[r2SCAN+rVV10] methyl-functionalized amorphous SiO₂ (model of SiOCH) with 2.8 Si-CH₃/nm² and 1.4 OH/nm², reaction CoCp(CO)2 → Co(C5H5)(CO)* + CO (CoCp(CO)2 = dicarbonyl(cyclopentadienyl)cobalt) at a full inhibitor layer of bis(dimethylamino)dimethylsilane (bound by SiMe2(NMe2)2 + H* → SiC4H12N* + C2H7N; 0.7 per nm²), surface cell area 1.45 nm² (remark: one patch of a glass that a learned potential made; the slab may have a lower form): Bader charge of the reacting O atom at the transition state = -1.65 e, Bader charge of the reacting Co atom at the transition state = 0.77 e, Bader charge of the reacting C atom at the transition state = 1.05 e
[a collision-limit estimate on r2SCAN-D4//PBE0-D3(BJ)] gas-phase reaction SiCl2(SMe2) → SiCl2 + Me2S (remark: not checked against measurements): log10 of an upper bound on the high-pressure rate constant in s⁻¹ (200 °C) = 8.8, log10 of an upper bound on the high-pressure rate constant in s⁻¹ (300 °C) = 10.3, log10 of an upper bound on the high-pressure rate constant in s⁻¹ (400 °C) = 11.4
[RPBE-D3//r2SCAN+rVV10] SiMe2Cl2 adsorbed on bare Si(100), with buckled dimers (p(2×2)), coverage 0.85 per nm², reacted: split into SiC2H6Cl (on Si) and Cl (on Si), 1 Si-Cl bond opened (remark: the same calculation in r2SCAN+rVV10 missed its lab check; other products may be lower): reactive adsorption energy from the gas (negative if exothermic) = -2.14 eV
[transition-state theory on optB88-vdW//r2SCAN+rVV10] a-HfO₂ with an OH site density of 6.7 sites/nm², reaction OH* + AcOH → OAc* + H2O (AcOH = acetic acid), 1.19 nm² surface unit cell, gas-phase pressure of 10 Pa (remark: r2SCAN+rVV10 missed its lab check on sticking probabilities; one patch of a glass that a learned potential made; with estimated vibrations): log10 of the net rate per site in s⁻¹, ignoring competing reactions (150 °C) = 4.5, log10 of the net rate per site in s⁻¹, ignoring competing reactions (250 °C) = 4.5, log10 of the net rate per site in s⁻¹, ignoring competing reactions (350 °C) = 4.4, log10 of the net rate per site in s⁻¹, ignoring competing reactions (450 °C) = 4.4
[r2SCAN+rVV10] initially clean Ru(0001) after adsorption of 15.9 Br atoms per nm², 0.76 nm² supercell (remark: a rebuilt layer, which a real surface needn't reach; from a provisional projection): mean Br-Ru ICOHP (added Br bonded to 1 Ru) = -3.46 eV, mean Br-Ru bond order ICOBI (added Br bonded to 1 Ru) = 0.79
[RPBE//r2SCAN+rVV10] clean (111) surface of silver, etch step HF(g) → F (on 1 Ag) + H (on 3 Ag) (HF breaking its H-F bond), 1.15 nm² supercell (remark: not checked against measurements): adsorption energy before reaction (negative if bound) = 0.02 eV, reaction energy (from the separated reactants to the product) = 1.08 eV
[scalar-relativistic r2SCAN] isolated neutral Mn–Ir diatomic system, most stable electronic state found, E = 0 for the dissociated atoms (remark: not checked against measurements): interaction energy (0.3 Å apart) = 10567.8 eV, interaction energy (0.35 Å apart) = 7013.1 eV, interaction energy (0.4 Å apart) = 4753.2 eV, interaction energy (0.45 Å apart) = 3321.5 eV, interaction energy (0.5 Å apart) = 2387.2 eV, interaction energy (0.6 Å apart) = 1295.2 eV
[binary-encounter-Bethe (BEB) theory on Hartree-Fock orbitals with an ωB97M-V threshold] gaseous RuCl3, name: ruthenium trichloride (remark: not checked against measurements; Hartree-Fock's electronic state may differ from DFT's): total electron-impact ionization cross section at 70 eV = 13.1 Å², total electron-impact ionization cross section at 100 eV = 12.8 Å², total electron-impact ionization cross section at 200 eV = 10.2 Å², total electron-impact ionization cross section at 500 eV = 6.02 Å², total electron-impact ionization cross section at 1000 eV = 3.65 Å²
[ωB97M-V//ωB97X-D3(BJ)] gas-phase dissociative electron attachment e⁻ + Al(NMe3) → Al⁻ + NMe3 (remark: not checked against measurements): thermochemical threshold energy at 0 K = 0.24 eV
[DFT-LDA] Ce-doped monoclinic HfO₂ (P21/c) with 12.5% of the cations substituted and the dopants clustered on neighboring sites, Hf₂₈Ce₄O₆₄ supercell, cell shape and volume relaxed to zero stress (remark: not checked against measurements): mean optical permittivity = 5.30
[rev-vdW-DF2] the reaction AlBr* → Al* + Br* on Al-terminated Al3Ti(110) (remark: this method puts whole depositions too far uphill): reaction energy (each species adsorbed separately) = 0.22 eV
[LAK on r2SCAN geometries] non-crystalline InGaZnO₄ formed by cooling at 270 kelvin per picosecond, O atom (bonded to 2 In and 2 Zn; 2.78 Å from the defect) at an O vacancy (charge +2; the missing O was bonded to 1 In, 1 Ga and 2 Zn; nearest metals In at 2.4 Å, Zn at 2.4 Å, Ga at 2.6 Å, Zn at 3.0 Å and Zn at 3.2 Å) (remark: such values missed their lab check; a learned potential made the glass): quadrupole coupling C_Q of ¹⁷O = 2.34 MHz
[HISS] Si₂N₂O (space group No. 36), V_Si, spin magnetic moments of 0 and 1 μB in charge states 0 and -1, respectively, metastable in charge state 0 (remark: a lower electronic state was found; one charge is never the lowest (negative U); one vibration describes it poorly; such values missed their lab check): Huang Rhys factor (charge 0, from the geometry of charge -1) = 56, effective phonon energy (charge 0, along the 0/-1 configuration coordinate) = 34 meV, Huang Rhys factor (charge -1, from the geometry of charge 0) = 40, effective phonon energy (charge -1, along the 0/-1 configuration coordinate) = 68 meV
[r2SCAN + SOC + Boltzmann transport with a constant relaxation time] LaZn₅ (space group No. 191), structure optimized with r2SCAN (remark: the same calculation in r2SCAN missed its lab check on Hall coefficients for a constant mean free path): ordinary weak-field Hall coefficient at 295 K (negative if electron-like) (field along a) = 4.06 ×10⁻¹⁰ m³/C, ordinary weak-field Hall coefficient at 295 K (negative if electron-like) (field along c) = 8.72 ×10⁻¹⁰ m³/C, ordinary weak-field Hall coefficient at 295 K (negative if electron-like) (averaged over directions) = 5.61 ×10⁻¹⁰ m³/C
[rev-vdW-DF2] bare Au(111) substrate, ordered monolayer of the thiol C4H10S (R-SH → RS* + ½ H2, R = butyl) (remark: this kind of calculation missed its lab check; without the metal adatoms that real thiolates bind; without the herringbone reconstruction): packing density with the lowest energy per molecule (out of 3.92, 4.58 and 5.49) = 4.58 molecules/nm²
[harmonic transition-state theory on RPBE//rev-vdW-DF2] elementary step SiFI₃* + * → SiI₃* + F* on NbSi₂(101̄2) with Si termination (remark: the path may rise further; only an estimate, as no saddle converged; the reactant is unbound in this method, so this means little): log10 of the forward rate constant in s⁻¹ (200 °C) = 8.5, log10 of the forward rate constant in s⁻¹ (300 °C) = 9.2, log10 of the forward rate constant in s⁻¹ (400 °C) = 9.7
[RPBE//PBE0-D3(BJ)] gas-phase reaction Al(iPr-amd)I2 → AlHI2 + CH3CH(CH3)NC(CH3)NC(CH3)CH3, iPr-amd: N,N'-diisopropylacetamidinate (remark: not checked against measurements): reaction enthalpy at 298 K = 234.0 kJ/mol
[DFT (PBEsol)] HfO₂ in the monoclinic P21/c structure, La content 6.25% of cation sites, oxygen-vacancy content 1.56% compensating and 1.56% uncompensated, per oxygen site, fully relaxed Hf₃₀La₂O₆₂ supercell, one special quasi-random structure (remark: not checked against measurements; the gap is narrow, which makes responses unsure): mean static permittivity (at fixed strain) = 20.2, mean optical permittivity = 5.71, lowest principal static permittivity (at fixed strain) = 16.4, middle principal static permittivity (at fixed strain) = 20.6, highest principal static permittivity (at fixed strain) = 23.5
[DFT (r2SCAN)] Cu at the Ru(0001)/O-terminated α-quartz SiO₂(0001) coincidence interface, ground-state solute site, one solute per 0.82 nm² of interface, lattice-matched at 13:4 surface cells with a 13.9° twist, SiO₂ strained by -0.9% and -0.9% (remark: an idealized interface, with no sites tried inside the SiO2): shortest Cu-O distance from the solute = 1.99 Å, shortest Cu-Ru distance from the solute = 2.48 Å, shortest Cu-Si distance from the solute = 2.72 Å, Bader charge of the Cu solute = 0.29 e, Voronoi volume of the Cu solute = 13.2 Å³
[DFT (r2SCAN)] chlorine on the aluminum sublattice at the (113)[11̄0] symmetric tilt CSL boundary (Σ = 11) in the L1_2 phase of Al₃Sc, solute coverage of one atom per 1.11 nm² (remark: not checked against measurements): Rice-Wang change in the work of separation per solute atom (negative if embrittling) (solute left where the cleavage finds it) = -2.30 eV, change in the work of separation per area (solute left where the cleavage finds it) = -0.33 J/m², free-surface segregation energy from a substitutional site in bulk Al3Sc (negative if bound) (solute left where the cleavage finds it) = -3.83 eV
[HSE06 on r2SCAN geometries] amorphous Ga-Zn oxide (Ga:Zn = 1:5), O atom (bonded to 1 Ga and 2 Zn; 2.97 Å from the defect) at an O vacancy holding one H (charge +1; as H on metal; the missing O was bonded to 4 Zn; nearest metals Zn at 1.8 Å, Zn at 1.9 Å, Zn at 1.9 Å, Zn at 2.7 Å and Ga at 3.8 Å) (remark: such values missed their lab check; a learned potential made the glass): quadrupole coupling C_Q of ¹⁷O = -3.83 MHz
[PBEsol on HSE06 geometries] HfO₂/SiO₂/strained-Si₀.₇₅Ge₀.₂₅(001) stack (Si in-plane lattice parameter), model's only Si atom bonded to two Ge, one H and one Si in the Si0.75Ge0.25 in a stack (remark: atoms' shifts narrowly missed their lab check; one small model of the interface; the alloy is an ordered stand-in; the frozen core made Si's shifts 12% too large in test molecules): initial-state Si 2p binding-energy shift (relative to the mean line inside the Si0.75Ge0.25) = -0.21 eV
[rev-vdW-DF2] bare Cu(100) substrate, ordered monolayer of the carboxylic acid C5H10O2 (R-COOH → RCOO* + ½ H2, R = butyl), molecular coverage 5.26 nm⁻², 2 per periodic cell (remark: this kind of calculation missed its lab check; such changes were mostly too negative): change in work function on coating = -0.91 eV
[scalar-relativistic r2SCAN] isolated neutral F–Br diatomic system, μ < 0 if Br is δ−, lowest-energy electronic solution found: dipole moment (1.6 Å apart) = 0.66 D